{"compound": "HfNY", "space_group": "P6̄m2, #187", "method": "DFT (r2SCAN)", "remark": "without LO-TO splitting", "highest-frequency Γ mode without LO–TO splitting [1/cm]": 551}
{"compound": "CdMg₆O₇", "space_group": "R3̄m, #166", "method": "DFT (r2SCAN)", "remark": "doubtful: two programs disagree under PBEsol", "hole eff. mass (directional harmonic avg.) [mₑ]": 1.181}